According to HSE06 ΔSCF on r²SCAN+rVV10 geometries, an O atom (in O2Ru; bonded to Ru, and to Si of the surface) of reacted RuO4 (split into ORu (on Si) and 3 × O (on Si)) on Si(100)-(2×1), with one NH2 and one H on each dimer, and every NH2 on the same side of the row (coverage 0.85 per nm²) (remark: not checked against measurements; other products may be lower) has an O 1s binding energy shift relative to O bonded to Ru in gas-phase RuO4 of -5.80 eV.

At the LAK ΔSCF on r²SCAN geometries level, an O atom (neighbours Ga at 1.85 Å (which has 4 O), Zn at 1.91 Å (4 O), In at 2.18 Å (6 O)) in non-crystalline In–Ga–Zn oxide with [In]:[Ga]:[Zn] = 1:2:1 (defect-free, quenched sample 8) (remark: not checked against measurements; a learned potential made the glass) shows an O 1s core-level binding energy shift relative to the O average in the defect-free film of -0.06 eV.

According to r²SCAN ΔSCF on r²SCAN+rVV10 geometries, an O atom (bonded to S and Zn of the surface; O-surface S 1.65 Å, O-surface Zn 1.99 Å) of reacted O3 (split into 3 × O (on S and Zn)) on bare zinc-blende ZnS(110) (coverage 0.82 per nm²) (remark: not checked against measurements; other products may be lower) has a BE(O 1s) − BE(O 1s, O bonded to O in O3 gas) of -5.20 eV, an initial-state term of ΔEB(O 1s) relative to O bonded to O in gaseous O3 of -2.20 eV and a screening contribution to the O 1s binding energy shift vs. O bonded to O in gaseous O3 of -3.00 eV.

At the r²SCAN ΔSCF level, an O atom (bonded to 1 Si at 1.62 Å and 1 Ru at 1.98 Å with an angle of 117°; 3.2 Å from the defect's centre; 1.9 Å into the amorphous SiO2 from the electrode's outer plane) at Si on Ru's site (in the electrode's outer plane) in a stack of a-SiO2 between two Ru(0001) contacts (1.1 extra O/nm²) (remark: atoms' shifts narrowly missed their lab check; one small model of the interface; the shift's zero is unsure by a few tenths of an eV) shows an EB(O 1s) − ⟨EB⟩(O 1s in defect-free amorphous SiO2, 3–5.5 Å from the metal) of -2.82 eV.

At the PBEsol ΔSCF on r²SCAN+rVV10 geometries level, an O atom (bonded to 2 H, and to Hf of the surface; donating an H bond to O) of intact adsorbed H2O on F-terminated monoclinic HfO2(001) (7.6 bridging F/nm²) (coverage 0.95 per nm²) (remark: not checked against measurements; one of several forms of this termination; the surface is metastable, as it has a lower form) shows a XPS chemical shift of O 1s vs. O bonded to 2 H in H2O(g) of 0.03 eV.

According to HSE06 ΔSCF on r²SCAN geometries, an O atom (neighbours In at 2.09 Å (which has 5 O), In at 2.15 Å (5 O), In at 2.19 Å (5 O), In at 2.31 Å (6 O)) in amorphous In2O3 (defect-free, quenched sample 7) (remark: not checked against measurements; a learned potential made the glass) has an O 1s core-level binding energy shift relative to the O average in the defect-free film of 0.08 eV.

According to HSE06 ΔSCF on r²SCAN geometries, an O atom (of a hydroxyl; neighbours Zn at 2.03 Å (which has 3 O), In at 2.23 Å (6 O); H at 0.985 Å; 0.98 Å from the defect) at interstitial H (charge +1; as a hydroxyl; nearest metals Zn at 2.4 Å, In at 2.6 Å, Zn at 2.8 Å, Ga at 3.2 Å and Ga at 3.4 Å) in non-crystalline In–Ga–Zn oxide with [In]:[Ga]:[Zn] = 3:2:1 (remark: a learned potential made the glass; without the cell's charged background, about 0.2 eV higher per unit of positive charge) has an O 1s core-level binding energy shift relative to the O average in the defect-free film of 0.90 eV.

According to LAK ΔSCF on r²SCAN geometries, an O atom (neighbours Zn at 1.96 Å (which has 4 O), Zn at 1.96 Å (4 O), Zn at 1.98 Å (4 O), In at 2.14 Å (6 O); 2.92 Å from the defect) at an O vacancy holding one H (charge -1; as H on metal; the missing O was bonded to 2 In and 2 Zn; nearest metals Zn at 1.7 Å, Zn at 1.9 Å, In at 2.4 Å, Zn at 2.5 Å and Ga at 3.2 Å) in amorphous In-Ga-Zn oxide (In:Ga:Zn = 3:1:1) (remark: not checked against measurements; a learned potential made the glass; it may ionize in a larger cell; metals trap two of the electrons, and in HSE06 such forms are almost never as stable as charge +1; includes a lasting rearrangement of the glass; without the cell's charged background, about 0.2 eV higher per unit of positive charge) has an O 1s core-level binding energy shift relative to the O average in the defect-free film of 0.39 eV.